Calculated properties

Compound	Space group	Case	Functional	Remark	Result	experiment
Sn₅Ge₉	Cm, #8	neutral tin vacancy (site 2 of 5), 42-atom supercell	HSE06	-	density of electronic states g(E) within roughly 0.4 eV on either side of the Fermi level 0.176 states/eV per atom	-
In₃AlN₃As	Pm, #6	substitutional carbon on the arsenic site, 1-in-4 replacement	HSE06	-	ΔE_sub 0.88 eV	-
CaPd₆In₆	C2/m, #12	neutral indium antisite on the palladium site (site 1 of 2), 26-atom supercell, elemental reference states	rev-vdW-DF2	doubtful: it includes the strain energy of another functional's geometry	defect formation energy 1.04 eV	-
NiAu₂In	-	(100) surface slab, t_film ≈ 8 Å, surface ∥ parent {110}_tet	HSE06	-	vacuum work function 4.62 eV	-
Sc₂S(100)	P4/nmm, #129	10.8 Å thick film	r2SCAN	-	calculated electronic band gap 0.00 eV	-
MoCl4	C2/m	-	rVV10	-	formation energy from the elements -1.09 eV atom⁻¹	formation enthalpy -504.2 kJ/mol (monoclinic, 298 K)
HfTiAl2	P4/mmm	neutral Ti-on-Hf antisite, 32-atom cell, from the pure elements	PBEsol	-	defect formation energy -0.04 eV	-
Ag₆Al(0001)	R-3, #148	9.3 Å thick film	r2SCAN+SOC	-	vacuum work function 4.55 eV	-
SiN₂(110)	Pa-3, #205	9.4 Å thick film	non-SCC DFTB (tight binding)	-	surface energy σ -1.27 J/m²	-
InMnF₃	Ama2, #40	-	BEEF-vdW	not the ground state; doubtful: it includes the strain energy of another functional's geometry	formation energy from the elements -2.22 eV atom⁻¹	-
Ti₂Ir₂NiCuAl₂	P-4m2, #115	neutral nickel antisite on the aluminum site, 32-atom supercell	r2SCAN	-	density of electronic states g(E) within roughly 0.4 eV on either side of the Fermi level 0.705 states/eV per atom	-
Y₂Cu₂O₅(100)	C2/m, #12	11.5 Å thick film	LDA	-	density of electronic states g(E) within roughly 0.2 eV on either side of the Fermi level 0.312 states/eV per atom	-
CaAuGa(110)	C2/m, #12	7.8 Å thick film	SCAN+rVV10	-	vacuum work function 4.46 eV	-
HgZn3STe3	Amm2	neutral Zn-on-Hg antisite, 32-atom cell	HSE03	-	calculated largest energy gap near the Fermi level 0.903 eV; calculated E_gap (HOMO-LUMO) 0.903 eV	-
Zr4TiC4N	Imm2	-	SCAN+rVV10	-	density of electronic states g(E) within roughly 0.4 eV on either side of the Fermi level 0.167 states/eV per atom	-
BeCu₂I₄(101)	I-42m, #121	15.8 Å thick film	HISS+SOC	-	VBM depth below vacuum 6.37 eV	-